Ni3Fe2Mn (space group C2/m, No. 12), (100) surface, 7.4 Å slab by r2SCAN meta-GGA → density of states within about 0.2 eV of the Fermi level 0.805 states/eV per atom, spin polarisation near the Fermi level -56.99 %, largest spin moment on one atom 3.716 μB
TiTe2 (space group P63mc, No. 186) by HSE12s+SOC → density of states within about 0.2 eV of the Fermi level 0.314 states/eV per atom
Pd4Au4Bi (space group I4/mmm), (110) surface, 12.3 Å film by HSE06 hybrid DFT → density of states within about 0.2 eV of the Fermi level 0.289 states/eV per atom
SnPd2Ca (space group Pmmn, No. 59), (001) surface, 10.6 Å slab by HSE06 hybrid DFT → density of states within about 0.2 eV of the Fermi level 0.298 states/eV per atom
CuAu2 (space group P-62m, No. 189), (10-10) surface, 6.5 Å slab by HSE06 hybrid DFT → density of states within about 0.2 eV of the Fermi level 0.270 states/eV per atom
MnRhSb (space group F-43m) by r2SCAN meta-GGA → density of states within about 0.2 eV of the Fermi level 0.585 states/eV per atom, mean Fermi velocity 5.755 10⁵ m/s, spin polarisation near the Fermi level 3.83 %, largest spin moment on one atom 4.031 μB
NiPd (space group P3m1, No. 156) by WC → density of states within about 0.2 eV of the Fermi level 1.641 states/eV per atom, mean Fermi velocity 2.234 10⁵ m/s, spin polarisation near the Fermi level -71.27 %, largest spin moment on one atom 0.802 μB
PtZr2Ge2 (space group C2/m, No. 12), (001) surface, 17.4 Å slab by SOGGA → density of states within about 0.2 eV of the Fermi level 0.670 states/eV per atom